Calculated properties

Crystal & System & Method & Remark & Result \\
\hline
monoclinic Ga2O3 & (C_O–Vac_O) defect complex, first O site 3-coordinate by Ga, mean 1.91 Å, second O site 4-coordinate by Ga, mean 2.01 Å, spin-only moments 0 μB (charge 0) and 1 μB (charge -1) & HISS & one charge is never the lowest (negative U); from an extrapolated curve; such values missed their lab check & Franck–Condon shift dFC in charge state -1, from the geometry of charge state 0 2.70 eV \\
Si0.5Ge0.5(100)-(2×1), with one F on each dimer atom & etch step (*Si)GeF3 + *Ge-F → *Si + *Ge + GeF4(g) (GeF4 leaving, with a neighbour's F; once the site has reacted with 2 F2), at the Ge that starts bonded to F at 1.70, F at 1.76, F at 1.76, F at 2.27 and Si at 2.37 Å, whose 2.37 Å bond breaks, 1.22 nm² cell & HSE06-D3(BJ)//r2SCAN+rVV10 & r2SCAN+rVV10 missed its lab check on barriers; a higher saddle may lie on the way; one random arrangement of the alloy; the saddle covers only a later part of the step & energy barrier 1.64 eV; max(E_later − E_earlier) over all pairs of states on the reaction pathway, desorption included 1.64 eV \\